First-principles data

| compound | case | theory | remark | electric quadrupole coupling constant C_Q of the O-17 nucleus [MHz] |
|---|---|---|---|---|
| InGaZnO4 quenched into the amorphous state at 270 K ps⁻¹ | O atom (bonded to 2 In and 2 Ga; 3.72 Å from the defect) at interstitial H (charge -1; as a hydroxyl; nearest metals Ga at 2.5 Å, Zn at 2.6 Å, Zn at 2.7 Å, In at 2.7 Å and Zn at 2.8 Å) | HSE06 on r2SCAN geometries | such values missed their lab check; a learned potential made the glass; it may ionize in a larger cell; metals trap two of the electrons, and in HSE06 such forms are almost never as stable as charge +1; includes a lasting rearrangement of the glass | 4.42 |